DFT results

zinc-blende GaP [F-43m], Li on Ga's site, charge -1, spin 1/2, about C3v symmetry, nucleus: Li with 4 P at 2.33 to 2.54 Å, part of the defect, 2.54 Å from the atom with the most spin / DD-PBE0 on HSE06 geometries / isotropic HFCC of ⁷Li -2.15 MHz / axial component b of the ⁷Li hyperfine tensor (A∥ = A_iso + 2b) 1.73 MHz / ⁷Li quadrupolar coupling constant C_Q -0.14 MHz / spin density integrated over the atom's Voronoi cell 0.049 electrons
GaN:Sc (P63mc, [Sc] = 2.7×10²¹ cm⁻³, 6.25% of Ga sites), neutral dopants on a regular lattice, r2SCAN cell of the dopant-free crystal, SOC off / TASK on r2SCAN geometries (remark: not checked against measurements) / conduction band velocity normalized to the undoped band's at the level one electron per dopant would reach (corrected for the dopant array's band folding) 0.96 / spectral weight retained by the unfolded CB at the energy that one electron per dopant would fill it to 89 % / Sc contribution to the conduction band at the energy reached by filling it with one electron per dopant 4.3 % / pre-doping CB weight on the replaced atom at E_F for 1 e⁻ per dopant 2.3 %